Formula; Space group; System; Theory; Remark; Result; experimental value
Bi₄S₅Te; C2/m, No. 12; -; HSE03; -; calculated minimum vertical band gap 1.055 eV; -
2H delafossite AlCuO₂; -; -; r²SCAN+D3(BJ)-ATM; -; calculated band gap Eg 2.29 eV; -
AlKO₂; Pna2₁, No. 33; at the lattice parameters of AgAlO₂; HSE06+BSE; -; refractive index n at 589 nm with electron-hole interaction 1.696; unstrained AlKO2 (cubic, Fd-3m): refractive index 1.603 (single crystal, at 589 nm)
Hf₂InN; P6₃/mmc, No. 194; -; DFT-r2SCAN; -; "phonon contribution to the basal-plane electrical resistivity at room temperature 22.18 μΩ·cm; phonon-limited electrical resistivity ρc at room temperature 28.27 μΩ·cm; electron-phonon coupling constant λ 0.369; mean free path of electrons at room temperature 7.602 nm"; -
hcp Fe; P6₃/mmc, No. 194; -; DFT-PBEsol; -; "lattice parameter along the a axis 2.429 angstrom; lattice parameter c 3.841 angstrom; calculated density 9.450 g/cm^3; average nearest-neighbor distance 2.378 angstrom; average distance between Fe and its 12 nearest neighbours 2.404 angstrom"; Fe (cubic): density 7.87 g/cm³
NaO₃; Imm2, No. 44; -; MS0; -; "DOS within ~0.2 eV of EF 0.355 states/eV per atom; Fermi velocity averaged over the Fermi surface 2.113 10⁵ m/s"; -
Ga₅In₃S₃Se₅; P3m1, No. 156; (0001) biaxial strain, ε = -0.75%; HSE06+D3(BJ); without LO-TO splitting; highest optical phonon frequency at Γ 336 cm⁻¹; -
NbCuAl; P63/mmc; -; DFT-PBEsol; -; "DOS within ~0.2 eV of EF 0.415 states/eV per atom; G_VRH 96.20 GPa; isotropic Young's modulus in the Voigt–Reuss–Hill (VRH) scheme 241.0 GPa; elastic stiffness constant C11 287.5 GPa; elastic stiffness constant C12 103.0 GPa; elastic stiffness constant C13 105.1 GPa"; -